[DFT-r2SCAN] CoNi (space group No. 51): nearest neighbours (Co–Co) = 2.43 Å, nearest neighbours (Ni–Ni) = 2.43 Å
[r2SCAN+rVV10] C₃₂H₂₄N₆O₂ (space group No. 2): nearest neighbours (C–H) = 1.08 Å, nearest neighbours (C–N) = 1.33 Å, nearest neighbours (C–O) = 1.35 Å
[DFT-r2SCAN] PtAl₄Si (space group No. 166): nearest neighbours (Pt–Al) = 2.47 Å, nearest neighbours (Al–Si) = 2.61 Å
[DFT-r2SCAN] Zr2Pd3Ga4 (space group Cmce): nearest neighbours (Pd–Ga) = 2.47 Å, nearest neighbours (Zr–Ga) = 2.95 Å
[r2SCAN+rVV10] Rb₂Au₂PuSe₄ (space group No. 12): nearest neighbours (Au–Se) = 2.58 Å, nearest neighbours (Pu–Se) = 2.87 Å, nearest neighbours (Rb–Se) = 3.39 Å
[r2SCAN+rVV10] LiPaS₃ (space group No. 12): nearest neighbours (Pa–S) = 2.63 Å, nearest neighbours (Li–S) = 2.65 Å
[DFT-r2SCAN] SrThN₂ (space group No. 194): nearest neighbours (Th–N) = 2.50 Å, nearest neighbours (Sr–N) = 2.79 Å
[DFT-r2SCAN] MoCrAs₂ (space group No. 44): nearest neighbours (Cr–As) = 2.50 Å, nearest neighbours (Mo–As) = 2.53 Å
[DFT-r2SCAN] Rb3Ho2TmO6 (space group C2/m): nearest neighbours (Tm–O) = 2.27 Å, nearest neighbours (Ho–O) = 2.29 Å, nearest neighbours (Rb–O) = 2.90 Å
[DFT-r2SCAN] Sc₄NbRh₅ (space group No. 123): nearest neighbours (Sc–Rh) = 2.76 Å, nearest neighbours (Nb–Rh) = 2.77 Å
[DFT-r2SCAN] YAl₅ (space group No. 182): nearest neighbours (Al–Al) = 2.67 Å, nearest neighbours (Y–Al) = 3.15 Å
[DFT-r2SCAN] LaSc (space group No. 123): nearest neighbours (La–Sc) = 3.43 Å
[DFT-r2SCAN] VSnSb (space group No. 70): nearest neighbours (V–V) = 2.77 Å, nearest neighbours (V–Sb) = 2.78 Å, nearest neighbours (V–Sn) = 2.88 Å
[DFT-r2SCAN] Rb₂KSnF₆ (space group No. 166): nearest neighbours (Sn–F) = 1.97 Å, nearest neighbours (K–F) = 2.53 Å, nearest neighbours (Rb–F) = 2.71 Å
[r2SCAN+rVV10] (H₃O)Br·2H₂O (space group No. 1): nearest neighbours (O–H) = 0.98 Å, nearest neighbours (H–Br) = 2.05 Å
[r2SCAN+U+rVV10] SrFe₃Cl₁₂ (space group No. 161): nearest neighbours (Fe–Cl) = 2.15 Å, nearest neighbours (Sr–Cl) = 2.97 Å
[r2SCAN+U] CuNiGaF₆ (space group No. 163): nearest neighbours (Ga–F) = 1.90 Å, nearest neighbours (Ni–F) = 2.01 Å, nearest neighbours (Cu–F) = 2.24 Å
[DFT-r2SCAN] Hf3Zr4TaN8 (space group R-3m): nearest neighbours (Ta–N) = 2.23 Å, nearest neighbours (Hf–N) = 2.24 Å, nearest neighbours (Zr–N) = 2.30 Å
[DFT-r2SCAN] VRuP (space group No. 62): nearest neighbours (Ru–P) = 2.30 Å, nearest neighbours (V–P) = 2.53 Å
[DFT-r2SCAN] SrLaZn₄ (space group No. 47): nearest neighbours (Zn–Zn) = 2.57 Å, nearest neighbours (La–Zn) = 3.29 Å, nearest neighbours (Sr–Zn) = 3.32 Å
[r2SCAN+rVV10] CsYGeBr₆ (space group No. 149): nearest neighbours (Y–Br) = 2.79 Å, nearest neighbours (Ge–Br) = 2.80 Å, nearest neighbours (Cs–Br) = 3.56 Å
[DFT-r2SCAN] Ca₂Pb (space group No. 62): nearest neighbours (Ca–Pb) = 3.16 Å
[DFT-r2SCAN] Y5RuGe2 (space group Pnma): nearest neighbours (Y–Ru) = 2.68 Å, nearest neighbours (Y–Ge) = 3.01 Å
[r2SCAN+rVV10] C8H4CuN4NiS4 (space group P42/mmc): nearest neighbours (C–H) = 1.08 Å, nearest neighbours (C–N) = 1.34 Å, nearest neighbours (C–S) = 1.71 Å, nearest neighbours (Cu–N) = 2.02 Å, nearest neighbours (Ni–S) = 2.15 Å